First-principles data

At the r²SCAN level, grain-boundary diffusion of Ta along the (11-22)[1-100] symmetric tilt boundary of hcp Ru (remark: this method missed its lab check) shows a segregation energy from its most stable site in bulk Ru (negative if bound) of -0.34 eV.